Computed values

| Compound | Space group | Functional | N(E) within ~0.4 eV of E$_{F}$ [states/eV per atom] |
|---|---|---|---|
| orthorhombic AlB$_{5}$N$_{3}$P$_{3}$ | #38 | rVV10 | 0.310 |